Simulation summary

Ti7O9 (titanium oxide) (C2/m) / r2SCAN+U / rigidity modulus 92 GPa / Young's modulus of elasticity 232 GPa